RaPbI4 in C2/m, monoclinic was studied in r2SCAN shifted to the HSE06 gap + SOC, where its refractive index extrapolated to infinite wavelength equals 2.16, its high-frequency dielectric constant equals 4.67, its optical constant n at 589 nm equals 2.33, its Δn (long-wavelength limit) equals 0.094, its birefringence Δn at 589 nm equals 0.139 and its Abbe coefficient equals 7.6. Within r2SCAN shifted to the HSE06 gap, NdPuZn2Sb2O2 in P4mm, tetragonal is found to have a refractive index extrapolated to infinite wavelength of 3.53, a high-frequency dielectric constant of 12.5, an optical constant n at 589 nm of 3.83, a Δn (long-wavelength limit) of 0.080, a birefringence Δn at 589 nm of 0.078 and an optical absorption edge at 1 μm⁻¹ (direct transitions only) of 0.78 eV. Li2SrSnO4 in I-42m, tetragonal was studied in r2SCAN shifted to the HSE06 gap, where its refractive index extrapolated to infinite wavelength equals 1.81, its high-frequency dielectric constant equals 3.27, its optical constant n at 589 nm equals 1.84, its Δn (long-wavelength limit) equals 0.034, its birefringence Δn at 589 nm equals 0.038 and its Abbe coefficient equals 33. Within r2SCAN shifted to the HSE06 gap, Ca4PNSe in Cmcm, orthorhombic is found to have a refractive index extrapolated to infinite wavelength of 2.45, a high-frequency dielectric constant of 6.02, an optical constant n at 589 nm of 2.73, a Δn (long-wavelength limit) of 0.054, a birefringence Δn at 589 nm of 0.154 and an optical absorption edge at 1 μm⁻¹ (direct transitions only) of 2.05 eV. Na4ScNp3S8 in R-3m, rhombohedral was studied in r2SCAN shifted to the HSE06 gap, where its refractive index extrapolated to infinite wavelength equals 2.58, its high-frequency dielectric constant equals 6.68, its optical constant n at 589 nm equals 2.98, its Δn (long-wavelength limit) equals 0.557, its birefringence Δn at 589 nm equals 0.976 and its optical absorption edge at 1 μm⁻¹ (direct transitions only) equals 1.26 eV. Within r2SCAN shifted to the HSE06 gap + SOC, Sr2Zn2O2TeSe in P3m1 is found to have a refractive index extrapolated to infinite wavelength of 2.26, a high-frequency dielectric constant of 5.11, an optical constant n at 589 nm of 2.39, a Δn (long-wavelength limit) of 0.181, a birefringence Δn at 589 nm of 0.237 and an optical absorption edge at 1 μm⁻¹ (direct transitions only) of 3.10 eV. Within r2SCAN+rVV10 shifted to the HSE06 gap, C10H16O3 in P2_1, monoclinic is found to have a refractive index extrapolated to infinite wavelength of 1.57, a high-frequency dielectric constant of 2.45, an optical constant n at 589 nm of 1.58, a Δn (long-wavelength limit) of 0.050, a birefringence Δn at 589 nm of 0.053 and an Abbe coefficient of 68. CsRbBeI4 in P2_1/m, monoclinic was studied in r2SCAN+rVV10 shifted to the HSE06 gap, where its refractive index extrapolated to infinite wavelength equals 1.86, its high-frequency dielectric constant equals 3.47, its optical constant n at 589 nm equals 1.91, its Δn (long-wavelength limit) equals 0.006, its birefringence Δn at 589 nm equals 0.006 and its Abbe coefficient equals 27.